{"formula": "benzene adsorbed on bare TiN(100)", "case": "adsorbed as the whole molecule, 0.86 per square nanometre", "xc": "r²SCAN+rVV10", "shortest nonbonded distance from C of the adsorbed species to Ti of the substrate surface [angstrom]": 3.15}